ZrHfBa2F12 (No. 21) by G0W0+BSE -> E_b (lowest direct exciton) 2.468 eV, E_X (lowest bright state) 8.594 eV, BSE refractive index at 589 nm 1.558
rubidium hexafluorobromate(V) (No. 166) by HSE06+BSE -> E_b (lowest direct exciton) 2.916 eV, E_X (lowest bright state) 3.227 eV
Hf2MgO5 (No. 63) by HSE06+BSE -> E_b (lowest direct exciton) 0.714 eV, BSE refractive index at 589 nm 1.957
SrH2S2 (No. 164), free-standing 2D crystal, 1 layer by HSE06+BSE -> E_b (lowest direct exciton) 1.878 eV, E_X (lowest bright state) 3.048 eV
selenium(IV) oxide (No. 26) by G0W0+BSE -> E_b (lowest direct exciton) 1.276 eV, E_X (lowest bright state) 4.847 eV, E_onset (α = 10 μm⁻¹) 4.666 eV, reflectance (589 nm) 11.91 %, refractive index at a wavelength of 589 nm 2.054; vs measured: SeO2 (P42/mbc): refractive index 1.76 (at 589 nm)
Ge2O3 (R-3) by HSE06+BSE -> E_b (lowest direct exciton) 0.593 eV, E_X (lowest bright state) 3.925 eV, E_onset (α = 10 μm⁻¹) 3.738 eV, reflectance (589 nm) 14.43 %, refractive index at a wavelength of 589 nm 2.225
Cs2SiF2Br2Cl2 (No. 69) by HSE06+BSE -> E_b (lowest direct exciton) 1.589 eV, E_X (lowest bright state) 4.117 eV, BSE refractive index at 589 nm 1.745
SnZnSSe (P3m1), sheet, 2 layers by HSE06+BSE -> E_b (lowest direct exciton) 0.327 eV